Computed values

tetragonal intermetallic MgTiGa2 (#123) by DFT-HSE06 → ΘD (elastic) 463.4 K
trigonal sodium magnesium yttrium iodide NaMgYI6 (#149), in the NaMgBiI6 lattice by DFT-PBEsol → ΘD (elastic) 120.1 K
rhombohedral calcium manganese chloride CaMnCl6 (#148) by DFT-PBEsol → ΘD (elastic) 255.3 K
orthorhombic hafnium zirconium titanium nitride Hf2ZrTiN4 (#47) by DFT-HSE06 → ΘD (elastic) 608.5 K
orthorhombic ytterbium(II) bromide (#58) by DFT-HSE06 → ΘD (elastic) 151.2 K
hcp lithium by MACE-MPA-0 (machine-learned potential) → ΘD (elastic) 387.0 K [experimental value: Debye temperature = 355 K (hcp, calorimetric)]
tetragonal mercury zinc telluride Hg2Zn5Te7 (#119) by DFT-PBEsol → ΘD (elastic) 191.1 K
tetragonal strontium telluride SrTe3 (#113) by DFT-r2SCAN → ΘD (elastic) 178.8 K
tetragonal ruthenium germanide RuGe2 (#140) by DFT-HSE06 → ΘD (elastic) 416.1 K
hexagonal intermetallic NbMnGa (#194) by DFT-r2SCAN (remark: doubtful) → ΘD (elastic) 418.4 K
orthorhombic intermetallic Pd5Sn (#59) by DFT-r2SCAN → ΘD (elastic) 275.4 K
tetragonal AgCdPS4 (#82) by DFT-PBEsol → ΘD (elastic) 208.1 K
tetragonal intermetallic Ti2VAu (#123) by PET-OMat-S (machine-learned potential) → ΘD (elastic) 276.7 K
monoclinic C4H14I2CoN2O6 (#14) by DFT-PBEsol → ΘD (elastic) 233.8 K
HgGa2O2Se2 (P1) by DFT-PBEsol → ΘD (elastic) 223.6 K
tetragonal Na2GaBO4 (#82) by DFT-PBEsol → ΘD (elastic) 548.1 K